Calculated properties

1T-SiTe2 (space group P-3m1), As substituting for Te, 1 in 36 by r2SCAN+D3(BJ) (remark: doubtful) => density of states within about 0.4 eV of the Fermi level 0.354 states/eV per atom
Hf2GeN (space group P63/mmc) by r²SCAN => theoretical band gap 0.0 eV
CaRu2Ga3 (space group Cmcm, #63), (110) surface, slab thickness = 6.0 Å by GGA-PBEsol => density of states within about 0.2 eV of the Fermi level 0.742 states/eV per atom
Ga3PAsSb (space group P3m1, #156), neutral antisite phosphorus on the gallium sublattice (P(Ga)) (next to 3 As and 1 P), 36-atom cell, chemical potentials of the pure elements by r²SCAN => defect formation energy 2.7 eV
MgZr2Mo (space group P4/mmm, #123) by r²SCAN => lattice constant a 3.438 Å, lattice constant c 6.983 Å, density 6.090 g/cm³, mean distance to the nearest neighbour 2.934 Å, shortest distance between two atoms 2.869 Å
Mg4Pt2PdAu (space group R-3m, #166), neutral gold vacancy defect (Vac(Au)), calculated in a cell of 32 atoms by r²SCAN => mean outward shift of the defect site's first shell of neighbours -0.085 Å, largest shift of a host atom 0.090 Å
Fe13Co3 (space group P4/mmm, #123), neutral antisite iron on the cobalt sublattice (Fe(Co)) (site 1 of 3), supercell size: 32 atoms, chemical potential limit: Co-rich by GGA-PBEsol => defect formation energy 0.1 eV
Ca4Cu (space group P-1), neutral Ca vacancy (10-fold site), 30-atom cell by r²SCAN (remark: doubtful: the result may have an error that comes from the set-up or the analysis) => mean outward shift of the defect site's first shell of neighbours 0.328 Å